{"compound": "ScCaSe2", "space_group": "P4/mmm, tetragonal", "system": "(110) surface plane, 14.0 Å film", "method": "r2SCAN meta-GGA", "surface energy γ [J m-2]": 0.4}
{"compound": "MoW4Ta", "space_group": "P21/m, monoclinic", "system": "(010) surface plane, 8.9 Å film", "method": "EAM (force field)", "surface energy γ [J m-2]": 2.4}